Relaxed structures from a DFT study of C on Si's site next to F on C's site in SiC (P63mc)

They can include metastable forms and reference structures, such as a clean host or a free molecule. Learned potentials proposed many of the starting structures, and made any amorphous part.

A periodic cell (C80FSi79, net moment 1 μB), relaxed in HSE06:
160
Lattice="-6.1558 10.6622 0 7.6948 -2.6655 -10.0772 -12.3116 -5.3311 0" pbc="T T T"
Si 0.005 -5.334 -10.071
Si -6.156 0.004 -10.056
Si -0.005 0.009 -10.059
Si -4.613 2.681 -10.052
Si -1.541 2.686 -10.053
Si -3.078 5.344 -10.071
C -6.161 -5.327 -8.195
C -3.076 -5.33 -8.191
C -7.695 -2.659 -8.184
C -4.61 -2.662 -8.202
C -1.549 -2.665 -8.202
C 1.536 -2.66 -8.186
C 4.604 -2.655 -8.214
C -9.233 -0.012 -8.217
C -6.166 0.003 -8.167
C -3.082 -0.031 -8.221
C -0.001 0.001 -8.175
C 3.075 0.004 -8.192
C -10.774 2.663 -8.203
C -7.683 2.673 -8.212
C -4.616 2.676 -8.17
C -1.541 2.677 -8.169
C 1.538 2.666 -8.192
C -6.151 5.333 -8.181
C -3.071 5.34 -8.176
C -0.001 5.32 -8.215
Si -4.618 -6.206 -7.586
Si -3.08 -3.55 -7.56
Si -6.155 -3.547 -7.564
Si -0.002 -3.549 -7.561
Si -4.623 -0.888 -7.559
Si -1.544 -0.891 -7.563
Si 1.538 -0.884 -7.552
Si 4.615 -0.885 -7.564
Si -9.206 1.759 -7.622
Si -3.08 1.766 -7.57
Si -0.001 1.779 -7.553
Si 3.078 1.779 -7.558
Si -7.693 4.445 -7.559
Si 1.538 4.444 -7.57
Si -3.077 7.118 -7.553
Si -0.029 7.091 -7.623
Si -7.707 -0.884 -7.541
Si -6.159 1.785 -7.547
Si -4.609 4.453 -7.542
Si -1.531 4.451 -7.538
C -12.338 1.751 -5.757
C -9.207 1.754 -5.755
C -7.685 -6.215 -5.667
C -9.232 -3.555 -5.664
C -6.155 -3.544 -5.667
C -3.085 -3.544 -5.664
C -10.773 -0.896 -5.674
C -4.635 -0.871 -5.661
C -1.548 -0.883 -5.666
C 1.543 -0.885 -5.659
C -3.084 1.782 -5.669
C -0.002 1.778 -5.661
C -10.772 4.439 -5.675
C -7.699 4.453 -5.663
C -6.153 7.118 -5.664
C -3.057 7.122 -5.652
C -7.727 -0.874 -5.63
C -6.177 1.798 -5.648
C -4.604 4.46 -5.649
C -1.511 4.456 -5.628
Si -10.774 2.616 -5.366
Si -9.227 -5.331 -5.039
Si -6.156 -5.32 -5.038
Si -7.702 -2.658 -5.032
Si -1.54 -2.657 -5.04
Si -4.624 -2.646 -5.039
Si -12.264 0.009 -5.001
Si -9.285 0.012 -5.001
Si -6.184 0.019 -5.028
Si -3.09 0.009 -5.041
Si -0.003 0 -5.042
Si -13.811 2.674 -5.038
Si -7.733 2.68 -5.035
Si -4.626 2.678 -5.037
Si -1.539 2.668 -5.036
Si 1.538 2.658 -5.039
Si -9.233 5.343 -5.036
Si -6.153 5.341 -5.038
Si -3.053 5.346 -5.024
Si -4.603 8.001 -5.037
F -10.777 2.249 -3.795
C -9.214 -5.337 -3.151
C -10.774 -2.696 -3.152
C -4.628 -2.612 -3.15
C -3.102 0.021 -3.152
C -0.002 -0.002 -3.154
C -6.15 5.343 -3.151
C -12.301 5.395 -3.154
C -9.24 5.402 -3.153
C -7.685 8.019 -3.152
C -7.707 -2.647 -3.147
C -12.125 0.008 -3.053
C -9.427 0.017 -3.053
C -6.234 0.038 -3.14
C -13.695 2.688 -3.141
C -7.848 2.702 -3.138
C -4.653 2.688 -3.149
C -1.546 2.668 -3.15
C -3.009 5.351 -3.139
C -4.573 7.999 -3.15
Si -10.766 -4.461 -2.525
Si -7.691 -4.423 -2.519
Si -12.296 -1.802 -2.507
Si -9.26 -1.791 -2.504
Si -3.079 -1.752 -2.524
Si -6.18 -1.744 -2.515
Si -13.737 0.91 -2.494
Si -7.815 0.923 -2.495
Si -4.659 0.91 -2.523
Si -1.548 0.892 -2.525
Si -15.312 3.548 -2.524
Si -6.224 3.564 -2.522
Si -3.082 3.567 -2.518
Si -7.688 6.243 -2.523
Si -4.583 6.219 -2.522
Si -10.774 6.284 -2.52
Si -6.134 8.888 -2.527
Si -12.144 3.671 -2.424
Si -9.401 3.678 -2.423
C -10.777 0.347 -2.332
C -10.776 0.785 -0.827
C -10.768 -4.451 -0.631
C -12.319 -1.803 -0.62
C -9.229 -1.8 -0.617
C -6.16 -1.766 -0.618
C -13.838 0.895 -0.608
C -7.714 0.9 -0.609
C -4.631 0.898 -0.632
C -1.545 0.885 -0.632
C -15.375 3.55 -0.631
C -12.321 3.573 -0.564
C -9.228 3.577 -0.563
C -6.17 3.557 -0.627
C -3.081 3.558 -0.623
C -13.84 6.224 -0.627
C -10.773 6.234 -0.619
C -7.696 6.223 -0.631
C -4.612 6.214 -0.632
C -9.236 8.892 -0.63
C -6.15 8.883 -0.634
Si -10.774 2.636 -0.065
Si -10.771 -2.675 -0.002
Si -15.384 0.006 -0.001
Si -12.309 -0.022 -0.02
Si -9.241 -0.02 -0.019
Si -6.167 0.012 0
Si -3.092 0.008 -0.019
Si 0 -0.002 -0.019
Si -4.626 2.673 -0.007
Si -1.547 2.659 -0.006
Si -15.376 5.332 -0.017
Si -6.158 5.333 -0.007
Si -7.695 7.995 -0.019
Si -4.609 7.99 -0.023

A periodic cell (C80FSi79, net moment 1 μB), relaxed in HSE06:
160
Lattice="-6.1558 10.6622 0 7.6948 -2.6655 -10.0772 -12.3116 -5.3311 0" pbc="T T T"
Si -3.07 0.043 -10.074
Si -0.021 5.299 -10.071
Si -1.278 2.52 -10.024
Si -4.658 2.891 -9.992
Si -3.285 5.242 -9.994
C -6.157 -5.338 -8.206
C -3.083 -5.33 -8.202
C -7.687 -2.66 -8.203
C -4.615 -2.661 -8.205
C -1.537 -2.658 -8.198
C 1.541 -2.67 -8.186
C 4.613 -2.683 -8.19
C -9.233 0.001 -8.194
C -6.148 0.015 -8.193
C -3.074 0.008 -8.187
C 0.013 -0.008 -8.187
C 3.088 -0.007 -8.192
C -10.778 2.657 -8.198
C -7.7 2.67 -8.19
C -1.529 2.657 -8.193
C 1.555 2.658 -8.189
C -6.164 5.337 -8.185
C -0.003 5.32 -8.184
C -4.634 2.68 -8.124
C -3.096 5.333 -8.125
Si -4.62 -6.226 -7.578
Si -6.153 -3.555 -7.583
Si -3.076 -3.549 -7.579
Si -0.002 -3.55 -7.556
Si -7.688 -0.883 -7.57
Si -4.616 -0.886 -7.565
Si -1.536 -0.887 -7.558
Si 1.55 -0.895 -7.554
Si 4.624 -0.899 -7.567
Si -9.237 1.779 -7.562
Si -3.087 1.776 -7.551
Si 3.094 1.772 -7.563
Si -7.702 4.446 -7.561
Si -1.543 4.444 -7.551
Si 1.544 4.438 -7.559
Si -0.002 7.101 -7.558
Si -6.165 1.781 -7.541
Si 0.023 1.764 -7.543
Si -4.632 4.45 -7.506
Si -3.078 7.109 -7.536
C -7.684 -6.216 -5.67
C -9.23 -3.555 -5.671
C -6.162 -3.549 -5.699
C -3.073 -3.549 -5.694
C -10.772 -0.89 -5.665
C -7.695 -0.886 -5.674
C -4.619 -0.896 -5.669
C -1.536 -0.891 -5.663
C 1.548 -0.888 -5.66
C -12.311 1.775 -5.662
C -9.237 1.779 -5.666
C -3.079 1.769 -5.655
C 0.003 1.773 -5.659
C -10.775 4.437 -5.694
C -7.701 4.446 -5.665
C -1.542 4.434 -5.657
C -6.154 7.111 -5.659
C -6.165 1.773 -5.647
C -4.627 4.448 -5.625
C -3.07 7.119 -5.641
Si -6.137 -5.315 -5.072
Si -7.693 -2.663 -5.056
Si -4.62 -2.688 -5.073
Si -9.252 5.342 -5.075
Si -9.219 -5.329 -5.043
Si -10.768 -2.667 -5.042
Si -1.542 -2.669 -5.043
Si -9.233 0.003 -5.045
Si -6.155 -0.008 -5.041
Si -3.083 -0.019 -5.035
Si 0.005 -0.007 -5.037
Si -13.837 2.68 -5.029
Si -10.773 2.671 -5.046
Si -7.701 2.671 -5.039
Si -4.622 2.661 -5.03
Si -1.542 2.656 -5.034
Si -6.169 5.334 -5.03
Si -3.077 5.337 -5.028
Si 0 5.329 -5.04
Si -4.613 8 -5.031
C -9.189 -5.322 -3.156
C -4.628 -2.88 -3.174
C -10.774 -2.666 -3.155
C -7.704 -2.656 -3.167
C -12.312 0.002 -3.152
C -9.236 0.007 -3.156
C -6.143 -0.036 -3.155
C 0.009 -0.009 -3.151
C -10.77 2.677 -3.151
C -7.707 2.689 -3.153
C -9.406 5.431 -3.187
C -12.132 5.452 -3.172
C -3.101 -0.067 -3.142
C -1.547 2.643 -3.148
C -13.808 2.722 -3.138
C -4.615 2.654 -3.143
C -6.191 5.329 -3.146
C -3.072 5.344 -3.142
C -10.775 6.221 -3.103
C -7.697 7.987 -3.148
C -4.61 8.003 -3.143
Si -10.758 -4.443 -2.523
Si -7.635 -4.413 -2.527
Si -3.122 -1.881 -2.508
Si -12.319 -1.783 -2.524
Si -9.241 -1.769 -2.526
Si -6.149 -1.84 -2.528
Si -13.833 0.923 -2.518
Si -10.774 0.902 -2.522
Si -7.693 0.884 -2.525
Si -4.616 0.864 -2.518
Si -1.552 0.85 -2.519
Si -15.373 3.57 -2.518
Si -12.247 3.648 -2.507
Si -9.261 3.6 -2.53
Si -6.156 3.551 -2.52
Si -3.075 3.554 -2.52
Si -7.75 6.219 -2.526
Si -4.625 6.224 -2.521
Si -6.16 8.877 -2.516
F -10.141 5.892 -0.795
C -10.801 -4.442 -0.63
C -12.328 -1.776 -0.632
C -9.272 -1.752 -0.631
C -6.217 -1.753 -0.636
C -1.571 0.847 -0.627
C -13.823 0.937 -0.627
C -10.779 0.923 -0.629
C -7.687 0.875 -0.632
C -4.617 0.868 -0.625
C -9.173 3.5 -0.624
C -6.129 3.538 -0.624
C -15.388 3.571 -0.626
C -3.067 3.56 -0.629
C -12.257 3.706 -0.605
C -7.601 6.192 -0.621
C -4.58 6.224 -0.63
C -13.921 6.264 -0.635
C -9.328 8.756 -0.604
C -6.176 8.871 -0.624
Si -10.793 -2.662 -0.011
Si -7.746 -2.635 -0.005
Si -3.112 -0.073 -0.003
Si -15.357 0.017 -0.012
Si -12.308 0.014 -0.013
Si -9.244 0.02 -0.009
Si -6.16 -0.005 -0.004
Si -0.019 -0.014 -0.008
Si -7.654 2.623 -0.003
Si -1.549 2.645 -0.013
Si -16.925 2.668 -0.005
Si -13.814 2.736 -0.005
Si -4.596 2.65 -0.005
Si -15.415 5.344 -0.005
Si -6.082 5.317 -0.002

A periodic cell (C80FSi79, charge -1), relaxed in HSE06:
160
Lattice="-6.1558 10.6622 0 7.6948 -2.6655 -10.0772 -12.3116 -5.3311 0" pbc="T T T"
Si 0.004 -5.338 -10.073
Si -6.15 -0.004 -10.063
Si -0.006 0.001 -10.067
Si -4.612 2.674 -10.055
Si -1.54 2.679 -10.057
Si -3.079 5.341 -10.074
C -6.16 -5.333 -8.19
C -3.076 -5.336 -8.186
C -7.692 -2.664 -8.189
C -4.612 -2.668 -8.195
C -1.545 -2.67 -8.194
C 1.537 -2.663 -8.187
C 4.604 -2.659 -8.216
C -9.23 -0.015 -8.219
C -6.163 -0.002 -8.171
C -3.08 -0.035 -8.223
C 0 -0.003 -8.179
C 3.076 0 -8.193
C -10.772 2.659 -8.209
C -7.681 2.669 -8.214
C -4.613 2.671 -8.171
C -1.54 2.672 -8.174
C 1.539 2.663 -8.194
C -6.148 5.327 -8.179
C -3.071 5.335 -8.178
C -0.001 5.317 -8.217
Si -4.618 -6.214 -7.581
Si -6.155 -3.552 -7.56
Si -3.08 -3.554 -7.559
Si -0.001 -3.553 -7.56
Si -4.619 -0.893 -7.56
Si -1.544 -0.896 -7.564
Si 1.539 -0.888 -7.554
Si 4.616 -0.889 -7.562
Si -9.207 1.758 -7.622
Si -3.077 1.759 -7.57
Si -0.001 1.776 -7.555
Si 3.081 1.777 -7.56
Si -7.691 4.441 -7.559
Si 1.541 4.443 -7.566
Si -3.076 7.114 -7.555
Si -0.026 7.09 -7.623
Si -7.703 -0.889 -7.542
Si -6.157 1.78 -7.549
Si -4.608 4.447 -7.542
Si -1.53 4.445 -7.538
C -12.337 1.751 -5.763
C -9.206 1.754 -5.761
C -7.686 -6.218 -5.667
C -9.23 -3.557 -5.668
C -6.157 -3.548 -5.663
C -3.085 -3.549 -5.662
C -10.772 -0.895 -5.675
C -4.632 -0.875 -5.661
C -1.546 -0.886 -5.665
C 1.544 -0.888 -5.66
C -3.081 1.779 -5.668
C -0.002 1.775 -5.666
C -10.772 4.429 -5.665
C -7.697 4.45 -5.662
C -6.15 7.114 -5.662
C -3.056 7.118 -5.653
C -7.721 -0.88 -5.637
C -6.175 1.794 -5.65
C -1.513 4.45 -5.634
C -4.602 4.455 -5.649
Si -10.773 2.601 -5.345
Si -9.226 -5.331 -5.038
Si -6.156 -5.324 -5.034
Si -7.706 -2.659 -5.016
Si -4.625 -2.65 -5.037
Si -1.538 -2.66 -5.04
Si -12.271 0.007 -4.994
Si -9.273 0.01 -4.994
Si -6.184 0.014 -5.028
Si -3.088 0.007 -5.039
Si -0.001 0 -5.041
Si -13.808 2.67 -5.038
Si -7.733 2.676 -5.035
Si -4.623 2.672 -5.036
Si -1.534 2.666 -5.022
Si 1.54 2.655 -5.038
Si -9.233 5.338 -5.033
Si -6.15 5.336 -5.037
Si -3.05 5.34 -5.024
Si -4.6 7.998 -5.037
F -10.779 2.194 -3.783
C -9.213 -5.341 -3.151
C -10.773 -2.715 -3.17
C -3.099 0.016 -3.151
C -0.001 -0.008 -3.154
C -6.148 5.342 -3.151
C -12.302 5.391 -3.152
C -9.239 5.399 -3.151
C -7.684 8.014 -3.152
C -4.57 7.995 -3.15
C -7.722 -2.648 -3.136
C -4.63 -2.616 -3.149
C -12.153 0.002 -3.085
C -9.393 0.014 -3.086
C -6.229 0.035 -3.142
C -13.697 2.691 -3.142
C -7.841 2.706 -3.139
C -4.649 2.684 -3.149
C -1.531 2.664 -3.141
C -3.011 5.347 -3.14
Si -10.765 -4.459 -2.532
Si -7.693 -4.415 -2.521
Si -12.236 -1.756 -2.494
Si -6.195 -1.751 -2.519
Si -3.08 -1.756 -2.525
Si -9.322 -1.742 -2.49
Si -13.725 0.902 -2.511
Si -7.822 0.916 -2.511
Si -4.658 0.904 -2.526
Si -1.544 0.897 -2.528
Si -15.307 3.548 -2.526
Si -6.222 3.561 -2.524
Si -3.065 3.558 -2.522
Si -7.687 6.239 -2.524
Si -4.579 6.215 -2.524
Si -10.776 6.281 -2.523
Si -6.132 8.886 -2.528
Si -12.139 3.664 -2.429
Si -9.404 3.67 -2.428
C -10.773 0.125 -2.287
C -10.774 0.759 -0.823
C -10.766 -4.454 -0.634
C -12.322 -1.811 -0.61
C -9.224 -1.807 -0.606
C -6.159 -1.769 -0.619
C -13.83 0.889 -0.616
C -7.718 0.894 -0.616
C -4.631 0.894 -0.634
C -1.545 0.879 -0.632
C -15.372 3.546 -0.632
C -12.318 3.569 -0.568
C -9.227 3.574 -0.568
C -6.168 3.553 -0.628
C -3.079 3.553 -0.624
C -13.837 6.219 -0.626
C -10.772 6.231 -0.62
C -7.694 6.219 -0.632
C -4.609 6.21 -0.634
C -9.235 8.887 -0.631
C -6.148 8.878 -0.635
Si -10.772 2.613 -0.08
Si -10.771 -2.674 -0.003
Si -15.375 0.001 -0.007
Si -12.296 -0.032 -0.017
Si -9.25 -0.03 -0.016
Si -6.172 0.009 -0.006
Si -3.091 0.004 -0.021
Si 0.002 -0.003 -0.023
Si -4.623 2.67 -0.01
Si -1.544 2.654 -0.006
Si -15.374 5.329 -0.02
Si -6.156 5.329 -0.008
Si -7.693 7.992 -0.02
Si -4.606 7.986 -0.024

A periodic cell (C80FSi79, charge -3), relaxed in HSE06:
160
Lattice="-6.1558 10.6622 0 7.6948 -2.6655 -10.0772 -12.3116 -5.3311 0" pbc="T T T"
Si -4.656 2.647 -10.021
Si -1.501 2.649 -10.023
Si -3.077 5.377 -10.024
C -6.156 -5.326 -8.196
C -3.075 -5.328 -8.198
C -7.694 -2.664 -8.193
C -4.615 -2.659 -8.197
C -1.538 -2.661 -8.195
C 1.54 -2.661 -8.19
C 4.616 -2.665 -8.201
C -9.235 0.003 -8.191
C -6.164 0.005 -8.202
C -3.073 0.01 -8.203
C 0.001 0.005 -8.189
C 3.072 0.006 -8.203
C -10.775 2.669 -8.193
C -7.699 2.662 -8.202
C 1.542 2.668 -8.188
C -6.149 5.336 -8.203
C 0 5.335 -8.189
C -4.633 2.66 -8.143
C -1.523 2.663 -8.141
C -3.077 5.35 -8.143
Si -0.002 -3.553 -7.558
Si -7.693 -0.887 -7.556
Si -4.617 -0.874 -7.568
Si -1.543 -0.885 -7.558
Si 1.538 -0.885 -7.558
Si 4.61 -0.888 -7.568
Si -9.236 1.784 -7.556
Si 3.082 1.779 -7.556
Si -7.686 4.441 -7.568
Si 1.539 4.446 -7.558
Si -0.001 7.115 -7.556
Si -4.616 -6.212 -7.545
Si -6.151 -3.55 -7.545
Si -3.078 -3.551 -7.547
Si -6.17 1.773 -7.538
Si -3.079 1.775 -7.541
Si 0.01 1.775 -7.537
Si -4.622 4.448 -7.541
Si -1.534 4.45 -7.54
Si -3.077 7.123 -7.538
C -7.713 -6.225 -5.709
C -9.232 -3.552 -5.664
C -6.154 -3.55 -5.671
C -3.077 -3.55 -5.674
C -10.771 -0.885 -5.662
C -7.695 -0.887 -5.664
C -4.618 -0.866 -5.707
C -1.542 -0.884 -5.664
C 1.533 -0.885 -5.664
C -12.312 1.784 -5.663
C -9.236 1.782 -5.664
C -6.165 1.775 -5.653
C -3.074 1.783 -5.652
C -10.772 4.448 -5.671
C -7.679 4.437 -5.707
C -4.615 4.447 -5.653
C -6.157 7.11 -5.665
C -3.08 7.115 -5.651
C 0.008 1.778 -5.648
C -1.533 4.45 -5.65
Si -9.227 -5.335 -5.034
Si -6.162 -5.33 -4.997
Si -10.763 -2.664 -5.032
Si -7.677 -2.672 -5.029
Si -4.614 -2.656 -4.996
Si -1.555 -2.671 -5.031
Si -12.306 0.013 -5.033
Si -9.227 0.007 -5.036
Si -6.147 -0.005 -5.028
Si -3.09 -0.003 -5.03
Si -0.006 -0.003 -5.032
Si -13.851 2.684 -5.029
Si -10.772 2.691 -5.029
Si -7.697 2.682 -5.028
Si -4.623 2.666 -5.034
Si -1.536 2.67 -5.031
Si -9.228 5.335 -4.996
Si -6.167 5.329 -5.03
Si -3.079 5.336 -5.031
Si -4.624 7.999 -5.034
C -4.611 -2.448 -3.242
C -12.512 5.22 -3.245
C -9.043 5.234 -3.241
C -9.278 -5.321 -3.148
C -10.772 -2.659 -3.147
C -7.692 -2.665 -3.148
C -12.301 0.008 -3.147
C -9.235 0.002 -3.149
C -6.178 0.017 -3.143
C -3.056 0.035 -3.143
C -0.015 0.005 -3.146
C -13.865 2.629 -3.144
C -7.692 2.644 -3.143
C -10.772 2.676 -3.148
C -4.617 2.666 -3.148
C -1.527 2.684 -3.145
C -6.115 5.343 -3.144
C -3.067 5.322 -3.145
C -7.696 8 -3.149
C -4.62 8 -3.148
Si -7.663 -4.475 -2.555
Si -6.103 -1.794 -2.555
Si -3.124 -1.79 -2.555
Si -12.325 3.605 -2.554
Si -9.223 3.616 -2.555
Si -7.73 6.192 -2.554
Si -10.787 -4.444 -2.526
Si -12.302 -1.763 -2.521
Si -9.216 -1.779 -2.526
Si -13.85 0.884 -2.524
Si -10.765 0.913 -2.526
Si -7.689 0.895 -2.528
Si -4.622 0.879 -2.533
Si -1.543 0.903 -2.523
Si -15.386 3.561 -2.535
Si -6.167 3.562 -2.534
Si -3.081 3.552 -2.523
Si -4.605 6.22 -2.525
Si -6.173 8.88 -2.526
F -10.786 6.212 -1.761
C -10.779 -4.438 -0.627
C -12.309 -1.77 -0.628
C -9.23 -1.774 -0.628
C -6.148 -1.773 -0.629
C -13.85 0.887 -0.626
C -10.77 0.897 -0.628
C -7.695 0.892 -0.625
C -4.618 0.892 -0.629
C -1.538 0.897 -0.625
C -15.393 3.556 -0.635
C -12.316 3.561 -0.628
C -9.229 3.565 -0.628
C -6.157 3.559 -0.63
C -3.078 3.556 -0.627
C -13.851 6.218 -0.628
C -7.694 6.22 -0.625
C -4.612 6.224 -0.624
C -9.237 8.889 -0.629
C -6.158 8.888 -0.625
C -10.774 6.222 -0.376
Si -13.848 -2.66 0
Si -10.769 -2.661 -0.003
Si -7.681 -2.667 -0.02
Si -15.387 0.003 -0.002
Si -12.307 0.008 -0.001
Si -9.232 0.005 -0.006
Si -6.157 -0.003 -0.011
Si -3.079 -0.004 -0.014
Si -0.002 0.003 -0.003
Si -13.849 2.672 -0.015
Si -10.77 2.684 -0.019
Si -7.701 2.672 -0.011
Si -4.623 2.668 -0.011
Si -15.387 5.335 -0.015
Si -6.159 5.337 -0.01
Si -7.705 7.995 -0.014
Si -4.617 8.002 -0.007
